Computed values

When Sc₃TlC [Pm-3m] is calculated with PET-OMat-S (machine-learned potential), the atomic volume is 18.9 Å^3/atom.

When WMoS3Se [P3m1] (-0.5% biaxial strain in the (0001) plane) is calculated with PBE+D3(BJ), the length of lattice vector a is 3.167 angstrom, the unit-cell edge length c is 12.28 angstrom, the mass density is 7.080 g cm⁻³, the average nearest-neighbor distance is 2.423 angstrom, the minimum distance from W to its nearest neighbors is 2.403 angstrom and the longest W bond length in the first coordination shell is 2.523 angstrom.